DFT results

C12H11Cl2HgNO3 in P-1 was studied in r2SCAN+rVV10, where its electron effective mass m* equals 6.20 m0.
Within r2SCAN, ordered Cd0.2Zn0.8Se in I-4m2 is found to have an electron effective mass m* of 0.13 m0.